When Al substituting for Ge in YMnGeO5 (P-1) (1 in 4) is calculated with r2SCAN+rVV10, the net spin magnetization integrated over the cell is 1 Bohr magnetons and the largest local magnetic moment (spin contribution) is 3.348 Bohr magnetons.
When a neutral Pd vacancy (next to 6 In and 3 La) in LaPdIn (No. 157) (27-atom cell) is calculated with r2SCAN+SOC, the DOS within ~0.4 eV of EF is 0.649 states/eV per atom.
When BaAu2GaSi(100) surface (No. 129) (4.5 Å film) is calculated with HSE06 hybrid DFT, the computed bandgap energy is 0.00 eV.
We ran r2SCAN meta-GGA on Ti6Si2CN2 (No. 5) and found that its crystal density is 4.410 g/cm3, its ⟨dNN⟩ is 2.150 angstrom, its unit cell dimension a is 5.512 angstrom, its lattice parameter b is 9.973 angstrom, its c is 5.568 angstrom and its interaxial angle β in the conventional cell is 109.4 deg.